We ran r²SCAN on ScFe₃Co₂ (P6/mmm) and found that its formation energy is -0.09 eV/atom.
We ran r²SCAN on Ba₂CaY₂C₃ (P-1) and found that its formation energy is -0.22 eV/atom.
When ZnGaPO (P2₁) (NM calculation) is calculated with r²SCAN+rVV10, the formation energy is -1.05 eV/atom.
When V₁₁Fe₆B₂ (Cmmm) is calculated with r²SCAN, the formation energy is -0.24 eV/atom.
When Ti3Mn2FeN (F-43m) is calculated with r²SCAN, the formation energy is -0.66 eV/atom.
We ran HSE on FeVO₃ (R-3) and found that its formation energy is -2.27 eV/atom.
We ran r²SCAN on La₃Ru₂In₃ (C2/m) and found that its formation energy is -0.55 eV/atom.
When GeB2Se5 (P42/mcm) is calculated with r²SCAN+rVV10, the formation energy is -0.12 eV/atom.
When ZnGe2P2 (P1) is calculated with r²SCAN+rVV10, the formation energy is -0.19 eV/atom.
When Ni₃Pd₁₃Te₂ (C2/m) is calculated with r²SCAN, the formation energy is -0.11 eV/atom.
When Bi₂PdHfSe₆ (P2₁/c) is calculated with r²SCAN+rVV10, the formation energy is -0.68 eV/atom.
We ran r²SCAN on pyrochlore Cd₂Sb₂O₇ and found that its formation energy is -1.54 eV/atom.
We ran r²SCAN+rVV10 on Pd₂O(SO₄) (I-42d) and found that its formation energy is -0.94 eV/atom.
We ran r²SCAN+U on cubic perovskite SrCoO₃ (Pm-3m) and found that its formation energy is -1.86 eV/atom.
We ran r²SCAN+rVV10 on Zn₃Sb₂P₄ (Pna2₁) and found that its formation energy is -0.17 eV/atom.
We ran r²SCAN+U on CuCrTiO₄ (P4₁22) and found that its formation energy is -2.33 eV/atom.
When Zn₂ScGaS₅ (R3m) is calculated with optB86b-vdW, the formation energy is -1.07 eV/atom.
When Mn2HgCd (Fm-3m) is calculated with r²SCAN, the formation energy is 0.05 eV/atom.
We ran r²SCAN on InGe₃N₃ (P2₁/c) and found that its formation energy is -0.03 eV/atom.
When ZnMnCrTe₃ (R3m) is calculated with r²SCAN+rVV10, the formation energy is -0.37 eV/atom.
We ran r²SCAN+rVV10 on CuMgNiCoSe₄ (Cmm2) and found that its formation energy is -0.47 eV/atom.
We ran r²SCAN+rVV10 on AgGa (Pm-3m) (NM calculation) and found that its formation energy is 0.13 eV/atom.
When Fe6In7GaO21 (P21/m) is calculated with r²SCAN+U, the formation energy is -1.85 eV/atom.
When ScSb3S6 (Cmc21) is calculated with r²SCAN, the formation energy is -0.77 eV/atom.
We ran r²SCAN on V₈WGe (I4₁/a) and found that its formation energy is -0.12 eV/atom.
We ran r²SCAN on SrCu₂Sn₂Bi₄ (P2/m) and found that its formation energy is -0.19 eV/atom.
We ran r²SCAN+rVV10 on GaSn₃As₅ (P2₁) and found that its formation energy is -0.13 eV/atom.
We ran r²SCAN on Sc4MoB4O3 (P-3m1) and found that its formation energy is -1.95 eV/atom.
When Ga₂TiO₄Se (P2₁/c) is calculated with r²SCAN+U+rVV10, the formation energy is -2.24 eV/atom.
When La₂PtGe₂ (I4₁md) (NM calculation) is calculated with r²SCAN, the formation energy is -1.05 eV/atom.
We ran r²SCAN+rVV10 on chalcopyrite LiGaTe₂ and found that its formation energy is -0.72 eV/atom.
We ran GGA-PBEsol on CoTi₂Se₄ (C2/m) and found that its formation energy is -0.97 eV/atom.